Simulation summary

NiAg2Al (space group F-43m)
functional: DFT (r2SCAN)
compression modulus: 135 GPa

zinc-blende GaP (space group F-43m)
functional: DFT (PBEsol)
compression modulus: 85 GPa
measured: bulk modulus 88 GPa (293 K)